DFT (PBEsol) gives Ba$_3$As$_2$Sb (space group P$\bar{6}$2m) an elastic modulus C$_{44}$ of 18.78 GPa, a ν$_H$ of 0.310, a longitudinal wave velocity of the polycrystalline aggregate of 3.287 km/s, an aggregate shear-wave velocity V$_S$ of 1.725 km/s and a Debye temperature from elastic wave velocities of 172.1 K.